Computed values

1. (001) LaSiP$_{3}$ surface in No. 14, P-terminated, with Si beneath: r²SCAN outer atoms move out from slab middle (P) 0.09 Å
2. (010) ScGeSe$_{3}$ surface in No. 36, Se-terminated, with Se and Ge beneath: r²SCAN+rVV10 outer atoms move out from slab middle (Se) 0.00 Å
3. Mg2Cu in Fddd, (001) surface, ending in half a plane of Mg over Mg: r²SCAN outer atoms move out from slab middle (Mg) -0.17 Å
4. (103) SrFe$_{2}$P$_{2}$ surface in No. 139, Fe-terminated, with P beneath: r²SCAN outer atoms move out from slab middle (Fe) -0.20 Å
5. (101) YTa$_{6}$C$_{3}$S$_{6}$ surface in No. 12, terminated by 3 S, with YTa$_{6}$C$_{3}$ beneath: r²SCAN outer atoms move out from slab middle (S) 0.08 Å
6. (010) BaGdAuSe$_{3}$ surface in No. 63, terminated by half a plane of Ba, with 2 Se beneath: r²SCAN+rVV10 outer atoms move out from slab middle (Ba) -0.51 Å
7. (010) Sc$_{2}$Mo$_{3}$Ge$_{4}$ surface in No. 62, Ge-terminated, with Sc beneath: r²SCAN outer atoms move out from slab middle (Ge) 0.06 Å
8. (21$\bar{3}$0) 4H-zinc sulfide surface in No. 186, ZnS-terminated, with Zn$_{2}$S$_{2}$ beneath: r²SCAN outer atoms move out from slab middle (Zn) -0.51 Å, outer atoms move out from slab middle (S) 0.10 Å
9. (111) L12 Ni$_{3}$Ga surface, Ni$_{3}$Ga-terminated, with Ni$_{3}$Ga beneath: r²SCAN outer atoms move out from slab middle (Ga) 0.09 Å, outer atoms move out from slab middle (Ni) -0.07 Å
10. Ga4BiAs3 in P-43m, (100) surface, ending in half a plane of BiAs over 2 Ga: r²SCAN+rVV10 outer atoms move out from slab middle (Bi) 0.26 Å, outer atoms move out from slab middle (As) -0.08 Å
11. TlMo3Se3 in P63/m, (21-30) surface, ending in Se over half a plane of Mo2Se4, Tl, 2 Mo, Se and 2 Mo: r²SCAN outer atoms move out from slab middle (Se) -0.03 Å
12. Pd5HgSe in P4/mmm, (100) surface, ending in half a plane of Pd2Hg over Pd3Se: r²SCAN outer atoms move out from slab middle (Pd) -0.20 Å, outer atoms move out from slab middle (Hg) 0.08 Å